At the PBEsol on r²SCAN+rVV10 geometries level, a free-standing (101) slab of monoclinic (P21/c) ZrO2 with 8 cation layers (H2O adsorbed on both faces, 3 per 42 Å² on each) (remark: not checked against measurements; sensitive to the arrangement of H) shows an unsigned vacuum potential jump ΔV_vac between opposite faces of 0.01 eV. At the PBEsol on r²SCAN+rVV10 geometries level, a free-standing (-111) film of 5 cation layers cut from monoclinic (P21/c) Hf0.5Zr0.5O2 (Hf and Zr in alternate planes, with 5 H2O taken up on each face per 44 Å² cell) (remark: not checked against measurements; some molecules are loosely bound and turn easily; sensitive to the arrangement of H) shows an unsigned vacuum potential jump ΔV_vac between opposite faces of 0.18 eV.